DFT results

[r2SCANh] GaAlTe2 (P21): theoretical direct band gap = 2.42 eV, theoretical energy gap including spin-orbit interaction = 2.35 eV, ρ_calc = 4.47 g/cm^3, E_compound − E_competing phases = -5 meV per atom
[HSE06] (CH3Cl)2(Cl2) (P21/c, no. 14): theoretical direct band gap = 4.55 eV
[HSE06] AsBi3Mg6 (P-3m1, no. 164): theoretical direct band gap = 0.54 eV
[HSE06] YAlCO (P63mc): theoretical direct band gap = 3.11 eV
[HSE06] beta-MnO2 (P42/mnm): theoretical direct band gap = 2.15 eV; vs experiment: band gap = 0.26 eV (β)
[r2SCAN+rVV10] As3CoRhSb (P21/c, no. 14), spin-paired calculation: theoretical direct band gap = 0.50 eV
[r2SCAN] O4ScSrY (P-62m, no. 189): theoretical direct band gap = 3.91 eV
[HSE06] Zn3TeS2 (P31): theoretical direct band gap = 2.45 eV, theoretical energy gap including spin-orbit interaction = 2.35 eV